HSE06 predicts that TlPO$_3$ (P2$_1$/c, No. 14) has a computed band gap of 5.32 eV.
r2SCAN+rVV10 predicts that Rb$_3$SnBr$_6$ (R-3, No. 148) has a computed band gap of 0.53 eV.
DD-RSH-CAM with spin-orbit coupling predicts that Ti$_2$OsIr$_2$Ge$_2$ (R3m, No. 160) has a computed band gap of 0.90 eV.
DD-r2SCANH with spin-orbit coupling gives ZnBeSiO$_4$ (I-4, No. 82) a computed band gap of 8.05 eV.
r2SCAN+rVV10 gives WS$_4$ (C2/c, No. 15) a computed band gap of 1.22 eV.
DD-r2SCANH predicts that NaHoSe$_2$ (R-3m, No. 166) (remark: 4f levels left out) has a computed band gap of 3.21 eV.
HSE06 predicts that CeMoO4Cl (C2/m) has a computed band gap of 2.71 eV.
HSE06 gives PtCOI$_2$ (C2/c, No. 15) a computed band gap of 2.53 eV.